Simulation summary

formula	space group	system	method	remark	calculated band gap [eV]
orthorhombic In2AlP2Sb	Imm2	ε = +2% along [001], all other strain components zero	PBE0@PBE	-	1.44
Zn2PbGeO6	R3	-	HSE	doubtful: the step to a band edge, which was taken from another method's bands, may not hold here	1.83